- CaAg2 [Imma, #74]: DFT-HSE06 (remark: not checked against measurements) AFS (sum of spin-up and spin-down) 20.7 Å⁻², average carrier speed at the Fermi level 9.92 ×10⁵ m/s, DOS at EF 0.310 states/(eV atom)